1. hydroxylated (101) face of α-cristobalite SiO2 with 4.9 OH nm⁻² present as single silanols, band of the C-C stretch of CH bonded to two C and Hf (mixed with the bend of CH bonded to two C and Hf; C-C stretch of CH3 bonded to C; the highest in wavenumber of 3 such; 2 modes per cell) at the reacting site after the step O-H* + Hf(MeCp)2Me(OMe) → O-Hf(MeCp)2Me* + MeOH, slab model with a cell area of 1.6 nm²: DFT (PBEsol) (remark: such values missed their lab check in r2SCAN+rVV10; the product may have lower forms) harmonic wavenumber (intensity-weighted mean) 1493 cm-1